Formula & System & Theory & Remark & Result \\
\hline
RuCpEt(CO)2 adsorbed on Si(100)-(2×1), with one OH and one H on each dimer, and every OH on the same side of the row & coverage 0.85 per nm², intact & rev-vdW-DF2//r2SCAN+rVV10 & not checked against measurements & ΔE_ads (negative means binding) -0.61 eV \\
N(CH3)3 adsorbed on Al-terminated θ-CuAl2(001) & - & rev-vdW-DF2 & this method missed its lab check & binding energy to the surface (negative if bound) -0.98 eV; E_f [CH₄(g)/NH₃(g)/H₂(g) reference] 1.64 eV \\
W(CO)₆ adsorbed on amorphous Si₃N₄ with 4.3 NH₂ and 4.3 NH per nm² & 0.86 intact molecules per nm² & ωB97M-V//r2SCAN+rVV10 & not checked against measurements; one small patch, and a learned potential made the glass; the surface is metastable, as it has a lower form; at best metastable, as a reacted form is lower in r2SCAN+rVV10 & ΔE_ads (negative means binding) -0.63 eV \\
SiCl2 adsorbed on Rh(211) & - & optB88-vdW//rev-vdW-DF2 & the same calculation in rev-vdW-DF2 missed its lab check; some starts fell apart, so it may be short-lived & binding energy to the surface (negative if bound) -3.71 eV; E_f [HCl(g)/SiH₄(g)/H₂(g) reference] -3.96 eV \\
BMe3 adsorbed on bare α-Al2O3(0001) & 0.73 intact molecules per nm² & r2SCAN+rVV10 & not checked against measurements & ΔE_ads (negative means binding) -0.92 eV \\
SiH₄ on Ru(0001) with 11.8 preadsorbed Si atoms per nm² & supercell area of 1.02 nm² & RPBE//rev-vdW-DF2 & the same calculation in rev-vdW-DF2 missed its lab check on clean surfaces; an adsorbed state may be short-lived; the layer has a lower arrangement that the search missed & binding energy to the surface (negative if bound) 0.13 eV \\
NH₃ on Mo(110) with 6.2 preadsorbed Br atoms per nm² & supercell area of 1.12 nm² & RPBE//rev-vdW-DF2 & the same calculation in rev-vdW-DF2 missed its lab check on clean surfaces & binding energy to the surface (negative if bound) -0.53 eV; weakening of adsorption relative to the clean surface (positive if weaker) 0.13 eV \\
adsorbed SiF₂ on bare Co(0001) & 1.19 intact molecules per nm² & rev-vdW-DF2 & the same calculation in r2SCAN+rVV10 missed its lab check & ΔE_ads (negative means binding) -2.37 eV \\
atomic N on unsupported 1L WS₂ & coverage of 0.72 nm⁻² & r2SCAN+rVV10 & not checked against measurements; at best metastable, as a reacted form is lower in r2SCAN+rVV10 & ΔE_ads (negative means binding) -0.99 eV; Ead referenced to 0.5 N₂ 3.80 eV \\
ClF₃ adsorption complex on hydroxylated wz-ZnO(101̄0) (3.0 terminal OH/nm², 3.0 bridging OH/nm², 3.0 H₂O/nm²) & 0.75 intact molecules per nm² & HSE06-D3//r2SCAN+rVV10 & not checked against measurements; partly dissociated, with a bond stretched by over 18%; at best metastable, as a reacted form is lower in r2SCAN+rVV10; a bond of the surface opens & ΔE_ads (negative means binding) -0.84 eV \\
NH3 adsorbed on amorphous SiO2 with 4.1 Si-CH3 per nm² & coverage 0.69 per nm², intact & r2SCAN+rVV10 & not checked against measurements; one small patch, and a learned potential made the glass & ΔE_ads (negative means binding) -0.37 eV \\
adsorbed CH₃F on N/Ti-terminated TiN(100) & - & r2SCAN+rVV10//rev-vdW-DF2 & the same calculation in rev-vdW-DF2 missed its lab check & binding energy to the surface (negative if bound) -0.49 eV; E_f [CH₄(g)/HF(g)/H₂(g) reference] 0.71 eV \\
MoOCl4 adsorbed on amorphous HfO2 with 6.7 OH per nm² & coverage 0.84 per nm², intact & rev-vdW-DF2//r2SCAN+rVV10 & not checked against measurements; one small patch, and a learned potential made the glass; at best metastable, as a reacted form is lower in r2SCAN+rVV10; a bond of the surface opens & ΔE_ads (negative means binding) -1.77 eV \\
NH3 adsorbed on bare anatase TiO2(101) & coverage 0.86 per nm², intact & RPA+rSE@PBEsol//r2SCAN+rVV10 & this method missed its lab check & ΔE_ads (negative means binding) -1.40 eV \\
adsorbed SiI₃CH₂CHCH₂ on Ni/Si-terminated NiSi(111) & - & RPBE//rev-vdW-DF2 & the same calculation in rev-vdW-DF2 missed its lab check & binding energy to the surface (negative if bound) -0.43 eV; reaction energy of formation from gaseous CH₄, SiH₄, HI and H₂ 1.06 eV \\
atomic Cl adsorbed on Ir(111) precovered with 5.8 CO per nm² & 1.03 nm² cell & r2SCAN+rVV10//rev-vdW-DF2 & the same calculation in rev-vdW-DF2 missed its lab check on clean surfaces & binding energy to the surface (negative if bound) -3.21 eV; weakening of adsorption relative to the clean surface (positive if weaker) 0.19 eV \\
F2 adsorbed on fluorinated monoclinic ZrO2(-111), with 18.0 F per nm² & coverage 0.75 per nm², intact & ωB97M-V//r2SCAN+rVV10 & not checked against measurements; the surface is metastable, as it has a lower form; at best metastable, as a reacted form is lower in r2SCAN+rVV10 & ΔE_ads (negative means binding) -0.18 eV \\
MgCp2 adsorbed on bare Pt(111) & 0.94 intact molecules per nm² & r2SCAN+rVV10 & this method missed its lab check; partly dissociated, with a bond stretched by over 18% & ΔE_ads (negative means binding) -2.58 eV \\
Ga(NMe2)3 adsorbed on hydroxylated β-Ga2O3(010), with 5.8 terminal OH and 5.8 bridging OH per nm² & 0.73 intact molecules per nm² & r2SCAN+rVV10 & not checked against measurements; counts from the monomer, though the vapour can be largely dimers; at best metastable, as a reacted form is lower in r2SCAN+rVV10 & ΔE_ads (negative means binding) -1.96 eV \\
SiH₂Cl₂ on the 2×1 reconstructed Ge(100) surface terminated by one H per dimer atom & 0.78 intact molecules per nm² & ωB97M-V//r2SCAN+rVV10 & not checked against measurements & ΔE_ads (negative means binding) -0.41 eV \\
atomic O adsorbed on fluorinated bixbyite Y2O3(111), with 3.1 bridging F per nm² & coverage of 0.52 nm⁻² & ωB97M-V//r2SCAN+rVV10 & not checked against measurements & ΔE_ads (negative means binding) -2.86 eV; Ead referenced to 0.5 O₂ -0.19 eV \\
TiI₄* on Si-terminated C54-TiSi₂(111) precovered with 8.8 Si*/nm² & supercell area of 1.36 nm² & RPBE//rev-vdW-DF2 & the same calculation in rev-vdW-DF2 missed its lab check on clean surfaces & binding energy to the surface (negative if bound) 0.42 eV \\
CH3C(CH3)NH adsorbed on Co/Si-terminated CoSi(100) & - & optB88-vdW//rev-vdW-DF2 & the same calculation in rev-vdW-DF2 missed its lab check & binding energy to the surface (negative if bound) -1.72 eV; E_f [CH₄(g)/NH₃(g)/H₂(g) reference] 1.37 eV \\
H₂O on the pristine bixbyite In₂O₃ (111) surface & 0.56 intact molecules per nm² & rev-vdW-DF2//r2SCAN+rVV10 & - & ΔE_ads (negative means binding) -0.83 eV \\
WF₆ on clean Si₀.₅Ge₀.₅(100)-p(2×2) with buckled dimers & 0.82 intact molecules per nm² & RPBE-D3//r2SCAN+rVV10 & the same calculation in r2SCAN+rVV10 missed its lab check; the gap nearly closes, so it's sensitive to the cell and method; one random arrangement of the alloy; at best metastable, as a reacted form is lower in r2SCAN+rVV10 & ΔE_ads (negative means binding) -0.37 eV \\
EtCOOH adsorbed on bare RuAl(110) & 1.00 intact molecules per nm² & rev-vdW-DF2 & the same calculation in r2SCAN+rVV10 missed its lab check & ΔE_ads (negative means binding) -0.94 eV \\
adsorbed OH on bare Al(111) & 0.91 intact molecules per nm² & RPA@PBEsol//r2SCAN+rVV10 & not checked against measurements & ΔE_ads (negative means binding) -3.62 eV \\
EtOH adsorbed on bare α-MoO3(010) & 0.77 intact molecules per nm² & ωB97M-V//r2SCAN+rVV10 & - & ΔE_ads (negative means binding) -0.38 eV \\
SiH₄ adsorbed on H-terminated 4H-SiC(0001̄), with one H on each top C atom & 1.02 intact molecules per nm² & r2SCAN+rVV10 & not checked against measurements & ΔE_ads (negative means binding) -0.16 eV \\
H2O adsorbed on GaN(0001), with OH on three in four of the top Ga atoms and H2O on the rest & 0.95 intact molecules per nm² & r2SCAN+rVV10 & not checked against measurements; the slab has an unscreened polarization field; the surface is metastable, as it has a lower form; a bond of the surface opens & ΔE_ads (negative means binding) -0.82 eV \\